DFT results

When Cl at the coincidence interface of Cu(111) with Mo(110) (one solute atom per 1.11 nm², matched at 10:8 surface cells, rotated by 5.3°, Mo strained by 0.3% and -1.7%) is calculated with r²SCAN (remark: not checked against measurements; an idealized interface, with no sites tried inside the Mo; the conductor would break within itself first), the solute free-surface segregation energy, Cu fracture surface vs bulk Cu substitutional site (negative if favourable) is -3.82 eV. We ran r²SCAN on Pt at the Σ5 (210)[001] symmetric tilt grain boundary in fcc Cu (one solute atom per 0.86 nm²) (remark: not checked against measurements) and found that its energy change on moving the solute from a substitutional site in bulk Cu to its most stable site on either fracture surface is -0.12 eV. We ran r²SCAN on Si at the coincidence boundary between Cu (111) and Ti (0001) (area per solute 0.66 nm², surface cell ratio 4:3, relative rotation 30°, residual Ti strain -0.6% / -0.6%) (remark: not checked against measurements; an idealized interface, with no sites tried inside the Ti; the conductor would break within itself first) and found that its segregation energy E_seg^surf for the Ti free surface exposed by fracture, measured from a substitutional bulk Cu site (< 0 if bound) is 0.04 eV. We ran r²SCAN on Mg at the coincidence boundary between Cu (111) and W (110) (area per solute 1.11 nm², surface cell ratio 10:8, relative rotation 5.3°, residual W strain -0.3% / -2.3%) (remark: not checked against measurements; an idealized interface, with no sites tried inside the W; the conductor would break within itself first) and found that its solute free-surface segregation energy, Cu fracture surface vs bulk Cu substitutional site (negative if favourable) is -0.61 eV. When P impurity at the coincidence-matched Cu(111)/bilayer-graphene heterointerface (solute coverage of one atom per 0.66 nm², surface unit cells matched 12:13, relative rotation 16.1°, -1.5% and -1.5% strain on graphene) is calculated with r²SCAN+rVV10 (remark: not checked against measurements; an idealized interface, with no sites tried inside the graphene), the solute free-surface segregation energy, Cu fracture surface vs bulk Cu substitutional site (negative if favourable) is -1.04 eV.